Calculated properties

Q: What does DFT-HSE06 give for a normal As-As bond close to the interface between Al2O3 and the As-terminated GaAs(001) surface (1.0 Å into the GaAs from interface 1, the upper As-terminated (001) face of GaAs against Al2O3, at a site bonded to 1 As + 2 Ga) (remark: one site in one model; one charge is only metastable; this method missed its lab check; includes rebonding)?
A: The vertical trap level above EV of GaAs, charge state -1 → 0 is 0.71 eV, the E(q = 0, geometry of q = -1) − E(q = 0, relaxed geometry) is 0.81 eV and the configuration-coordinate difference ΔQ between the 0 and -1 charge states is 13.6 amu^½ Å.